1. reactant complex (RC) for the ligand-exchange reaction RhF6 + SiCl4 → RhClF5 + SiCl3F in the gas phase, S = 3/2: ωB97X-D3(BJ) Rh-F bond length (bond that breaks during the reaction) 2.03 Å, Rh-F Mayer bond order (bond broken by the reaction) 0.39, Si-Cl bond length (bond that breaks during the reaction) 2.30 Å, Si-Cl Mayer bond order (bond broken by the reaction) 0.70, Rh–Cl distance (bond formed in the reaction) 3.75 Å, Mayer bond index of the Rh-Cl bond that the reaction creates 0.00